DFT results

Calculations on an O atom (neighbours Zn at 2.02 Å (which has 4 O), Zn at 2.02 Å (4 O), Zn at 2.05 Å (4 O), In at 2.15 Å (5 O); 1.66 Å from the defect) at an O vacancy (charge +2; the missing O was bonded to 1 In and 3 Zn; nearest metals Zn at 1.8 Å, In at 2.5 Å, Zn at 2.5 Å, Zn at 2.6 Å and In at 3.3 Å) in amorphous In-Zn oxide (In:Zn = 1:2) with LAK on r2SCAN geometries (remark: such values missed their lab check; a learned potential made the glass; includes a lasting rearrangement of the glass) yield a C_Q(¹⁷O) of -2.75 MHz and a η (EFG) of 0.63.
With r2SCAN+rVV10, we obtain for a single Co adatom on the Cu_0.75Ti_0.25 top layer of Cu(111) (remark: the adatom is metastable, as it's lower once it enters or rearranges the surface; functionals disagree on its spin; the added element's arrangement is assumed) a d(ad–Cu), shortest, most stable site of 2.35 Å, a vertical adatom height in the most favourable adsorption site, referenced to the clean surface's outermost atom of 1.49 Å, a net Bader charge at the lowest-energy adsorption site of -0.02 e and a magnitude of the Hirshfeld atomic spin population N↑ − N↓ of the adatom at the minimum-energy site of 2.10 μB.